When monoclinic InGa2Al2Sb5 (Cm) is calculated with DFT (PBE) (remark: doubtful: the gap is so narrow that the bands may be inverted), the hole mass (harmonic mean over directions) is 0.047 m_e. When rhombohedral Ge2BiSbTe5 (R3m) (+0.8% isotropic strain within the (0001) plane) is calculated with DFT (LDA), the energy relative to the unstrained cell is 0.991 meV/atom and the mean in-plane stress, positive in tension is 0.662 GPa.